Computed values

| compound | space group | method | result |
|---|---|---|---|
| Ag₂CdGeO₄ | P2/c, #13 | DFT-r2SCAN | cell volume per atom 13.4 Å^3/atom |
| Al₂NbO₅ | P2₁/c, #14 | r2SCAN+rVV10 | enthalpy of formation -3.13 eV/atom |
| Ba5Fe8Ru2As10 | I4/m | DFT-r2SCAN | D_calc 6.52 g/cm³; formation energy ΔE_cp relative to the most competing phases 59 meV per atom; E_coh per atom 4.20 eV/atom; N(E_F) 0.51 per eV per atom |
| Zn₂Sc₂S₅ | C2/m, #12 | r2SCAN+rVV10 | magnetic moment 0.00 Bohr magnetons per atom |
| HfFe₃As₄ | Pm, #6 | DFT-r2SCAN | modulus of elasticity in shear 56 GPa; E 135 GPa |
| Ca₂ZnIrO₆ | P2₁/c, #14 | DFT-r2SCAN | modulus of elasticity in shear 61 GPa; E 162 GPa |
| Ag2Bi4Se7 | R-3m | r2SCAN+rVV10 | modulus of elasticity in shear 17 GPa; E 45 GPa |
| BaSnNbN3 | P21/c | DFT-r2SCAN | calculated energy gap 1.46 eV |
| Co₃Ni₃C | P3̄m1, #164 | DFT-r2SCAN | D_calc 8.16 g/cm³; formation energy ΔE_cp relative to the most competing phases 77 meV per atom; E_coh per atom 5.05 eV/atom; N(E_F) 0.80 per eV per atom |
| Re₂RuZn₂P₃ | Pm, #6 | r2SCAN+rVV10 | enthalpy of formation -0.31 eV/atom |
| NiTi₆N₇ | R3̄, #148 | DFT-r2SCAN | cell volume per atom 9.4 Å^3/atom |
| SrMnGa2O6 | C2/m | r2SCAN+U | enthalpy of formation -2.33 eV/atom |
| double perovskite Sr₂CrOsO₆ | R3̄, #148 | DFT-r2SCAN | enthalpy of formation -2.43 eV/atom |
| Nb₃Pd (2 1 0) surface | Pm3̄n, #223 | DFT-r2SCAN | WF 4.04 eV |
| Ta₂VO₇ | Cc, #9 | r2SCAN+U+rVV10 | enthalpy of formation -2.93 eV/atom |
| Ba₂Sc₂Te₅ | C2/m, #12 | DFT-r2SCAN | D_calc 5.06 g/cm³; formation energy ΔE_cp relative to the most competing phases 71 meV per atom; E_coh per atom 4.30 eV/atom |
| BC₆N | R3m, #160 | derived from r2SCAN and from AFQMC on cohesion (with the RPA's size correction) | volumetric cohesive energy E_coh/V from auxiliary-field QMC 1.26 eV/Å³ |
| Al6O8(O2) | C2/m | DFT-r2SCAN | magnetic moment 0.00 Bohr magnetons per atom |
| Tl₂In₂Se₃ | P2₁/c, #14 | a learned potential, quasi-harmonic to first order, on a structure that the potential relaxed and DFT didn't | mean linear thermal expansivity at 300 K calculated with a machine-learned force field (MLFF) 16.6 10⁻⁶/K; linear thermal expansivity α averaged over 300–1000 K with a machine-learned force field 16.9 10⁻⁶/K; thermodynamic Grüneisen parameter at 300 K computed with a machine-learned interatomic potential 1.07; thermal pressure coefficient αK_T at 300 K (MLIP) 1.49 MPa/K |
| TiMo₂Te₄ | C2/m, #12 | r2SCAN+rVV10 | modulus of elasticity in shear 45 GPa; E 111 GPa |
| CsRbZnSn | Ama2 | DFT-HSE06 | calculated smallest direct band-gap energy E_g,dir 1.07 eV; calculated band gap including spin-orbit coupling 1.02 eV |
| CuMgOF2 | Cc | DFT-r2SCAN | largest site-resolved magnetic moment 0.67 μ_B; magnetisation μ_0M 0.00 T; E(lowest non-FM order) − E(FM) -5 meV per magnetic atom |
| Ca₂Mg₂OF₆ | Fd3̄m, #227 | DFT-HSE06 | calculated smallest direct band-gap energy E_g,dir 5.76 eV |
| Zr₂SiN₄ | Fd3̄m, #227 | DFT-r2SCAN | modulus of elasticity in shear 142 GPa; E 355 GPa |
| MgWN₂ | P6₃/mmc, #194 | AFQMC on cohesion (against r2SCAN) | AFQMC correction to the cohesive energy 0.20 eV/atom |
| FeNbTe | F-43m | DFT-r2SCAN | bulk elastic modulus 127 GPa |
| ordered Ge₀.₇₅Si₀.₂₅O₂ | Cmmm, #65 | HSEsol | cell volume per atom 8.7 Å^3/atom |
| MoCu₆ | P1̄, #2 | DFT-r2SCAN | magnetic moment 0.00 Bohr magnetons per atom |
| Ir₄Ge₃ | Cmcm, #63 | DFT-r2SCAN | enthalpy of formation -0.10 eV/atom |
| YC₃N₅ | P1̄, #2 | r2SCAN+rVV10 | enthalpy of formation -0.55 eV/atom |
| GaSi₃ | P1̄, #2 | the learned potential PET-MAD, at its own relaxed structure and not DFT's | MLIP-relaxed volume 20.07 Å^3/atom; MLIP formation energy (MLIP-relaxed structures) 0.045 eV/atom; ML-potential decomposition energy (negative if stable, all structures relaxed with the same potential) 45 meV per atom |
| Ti₂GeO₅ | Pca2₁, #29 | r2SCAN+U | enthalpy of formation -2.79 eV/atom |